Simulation summary

PBEsol+DMFT run on tetragonal AlRh [I41/amd] finished: calculated E_gap = 0.0 eV
MS0 run on monoclinic strontium triarsenide [C2/m], on the lattice of BaAs3 finished: calculated E_gap = 0.0 eV
hybrid DFT (HSE06) run on Ag4Sc [I4/m] finished: calculated E_gap = 0.0 eV
HSEsol run on rhombohedral HfSnPtSe6 [R3], +2.4% biaxial strain in the (0001) plane, other dimensions held finished: calculated E_gap = 1.1 eV
DFT (PBEsol) run on hexagonal LaAlSi [P-6m2] finished: calculated E_gap = 0.0 eV
HSE06+D3(BJ) run on monoclinic MoSTe [Cm], +3% uniaxial strain along [010] finished: calculated E_gap = 1.0 eV
PBE0 run on AlN [Fm-3m], +0.8% uniaxial strain along [111] finished: calculated E_gap = 6.6 eV; vs expt.: unstrained AlN (2H, P63mc): band gap 6.2 eV (direct)
DD-r²SCANH+SOC run on Zn5S2SeTe2 [Cm] finished: calculated E_gap = 2.2 eV
TM run on tetragonal Sr3Al2Se6 [I4/mmm] finished: calculated E_gap = 0.0 eV
MVS run on SnPtS2TeSe [C2/m], -2.4% uniaxial strain along [010] finished: calculated E_gap = 0.9 eV
GW (G₀W₀@r²SCAN) run on tetragonal Al6PAs5 [P-4m2] finished: calculated E_gap = 2.2 eV
HSE06+D3(BJ) run on hexagonal HgP2 [P63/mmc], at 4 GPa finished: calculated E_gap = 0.0 eV